{"formula": "tetragonal AlBP2", "sg": "P-4m2", "xc": "r²SCAN", "remark": "doubtful: it includes the strain energy of another functional's geometry", "energy of mixing from BP and AlP in the F-43m structure [meV/atom]": 278.2}